DFT results

When a fully strained (unrelaxed in-plane) epitaxial Pt layer on V(110) is calculated with RPBE (remark: the same calculation in r2SCAN+rVV10 missed its lab check on wetting), the energy per atom to add ML 1, referenced to strain-free bulk metal (negative if wetting) is -1.11 eV, the layer 2 addition energy per atom, relative to the equilibrium bulk metal is 0.24 eV, the layer 3 addition energy per atom, relative to the equilibrium bulk metal is 0.30 eV, the Δγ = (E_ML/sub − E_sub − N E_bulk)/A is -2.77 J/m^2, the energy released per atom on forming the first monolayer from free gas-phase atoms (positive if exothermic) is 5.94 eV and the subsurface burial energy of the first monolayer, per atom (negative if burial is favored) is 0.76 eV.
We ran rev-vdW-DF2 on pseudomorphic Co on bare MgO(100) (remark: the same calculation in r2SCAN+rVV10 missed its lab check on wetting) and found that its energy per atom to add ML 1, referenced to strain-free bulk metal (negative if wetting) is 2.50 eV, its layer 2 addition energy per atom, relative to the equilibrium bulk metal is -0.53 eV, its layer 3 addition energy per atom, relative to the equilibrium bulk metal is 0.42 eV, its Δγ = (E_ML/sub − E_sub − N E_bulk)/A is 4.55 J/m^2 and its energy released per atom on forming the first monolayer from free gas-phase atoms (positive if exothermic) is 2.67 eV.